a-SiO2 slab with 4.1 surface OH per nm², reaction [C2H5O]* + MoF6 → F* + [C2H5O]MoF5 at a full inhibitor layer of ethanol (bound by EtOH + OH* → C2H5O* + H2O; 3.4 per nm²), less one molecule per cell,, lateral cell area 1.45 nm², under 10 Pa of gas by transition-state theory on optB88-vdW//r²SCAN+rVV10 (remark: not checked against measurements; one patch of a glass that a learned potential made; the slab has a lower form; with estimated vibrations) → log10 of the net turnover frequency in s⁻¹ at 250 °C, neglecting competing reactions -9.3, log10 of the net turnover frequency in s⁻¹ at 400 °C, neglecting competing reactions -7.5, log10 of the net turnover frequency in s⁻¹ at 550 °C, neglecting competing reactions -6.3